{"compound": "Ir (iridium)", "space_group": "Fm-3m", "system": "(111) cleavage with Ge replacing Ir atoms at the fracture plane, 3.91 Ge per nm² or 1 per 4 primitive cells of the plane, neutral cell, cut between atomic planes 2.22 Å apart", "method": "PBEsol on rescaled r2SCAN geometries", "remark": "the same calculation in r2SCAN missed its lab check", "change in the relaxed work of separation per Ge atom (its segregation energy from the crystal to the new surface, negative if it embrittles) [eV]": -1.12, "relative change in the relaxed work of separation (from the pure crystal's) [%]": -13.2}
{"compound": "Ru (elemental ruthenium)", "space_group": "P63/mmc", "system": "(0001) cleavage with Ge replacing Ru atoms at the fracture plane, 3.95 Ge per nm² or 1 per 4 primitive cells of the plane, neutral cell, cut between atomic planes 2.13 Å apart", "method": "DFT-r2SCAN", "remark": "this method missed its lab check; r2SCAN probably overstates the clean faces' magnetism", "change in the relaxed work of separation per Ge atom (its segregation energy from the crystal to the new surface, negative if it embrittles) [eV]": -1.55, "relative change in the relaxed work of separation (from the pure crystal's) [%]": -17.1}